First-principles data

Li/Sc co-substituted wurtzite ZnO with cation-site fractions of 8.33% Li and 8.33% Sc, stress-free, one quasi-random Zn40Li4Sc4O48 cell by DFT-LDA (remark: not checked against measurements) => electromechanical coupling kt² 9.2 %
Mg/Sn co-substituted wurtzite AlN with cation-site fractions of 4.17% Mg and 4.17% Sn, stress-free, one quasi-random Al44Mg2Sn2N48 cell by GGA-PBEsol (remark: the same calculation in r2SCAN+rVV10 missed its lab check) => electromechanical coupling kt² 7.9 %
Ca/Si co-substituted wurtzite AlN with cation-site fractions of 16.7% Ca and 16.7% Si, (0001) film at -2% biaxial strain, one quasi-random Al32Ca8Si8N48 cell by r²SCAN+rVV10 (remark: this method missed its lab check; functionals disagree widely) => electromechanical coupling kt² 1.3 %
B-doped wurtzite GaN with B on 8.33% of cation sites, (0001) film at +1% biaxial strain, one quasi-random Ga44B4N48 cell by GGA-PBEsol (remark: not checked against measurements) => electromechanical coupling kt² 1.5 %
Mg/Si co-substituted wurtzite AlN with cation-site fractions of 8.33% Mg and 8.33% Si, (0001) film at -3% biaxial strain, one quasi-random Al40Mg4Si4N48 cell by DFT-LDA (remark: the same calculation in r2SCAN+rVV10 missed its lab check) => electromechanical coupling kt² 3.3 %
wurtzite GaN with Zn on 16.7% of the cation sites and Hf on 16.7% of the cation sites, (0001) film at +2% biaxial strain, one quasi-random Ga32Zn8Hf8N48 cell by r²SCAN (remark: not checked against measurements) => electromechanical coupling kt² 12.4 %
wurtzite GaN with Ca on 25% of the cation sites and Ti on 25% of the cation sites, stress-free, one quasi-random Ga24Ca12Ti12N48 cell by r²SCAN+rVV10 (remark: not checked against measurements) => electromechanical coupling kt² 8.7 %
wurtzite AlN with In on 50% of the cation sites, stress-free, one quasi-random Al24In24N48 cell by r²SCAN+rVV10 (remark: this method missed its lab check) => electromechanical coupling kt² 5.6 %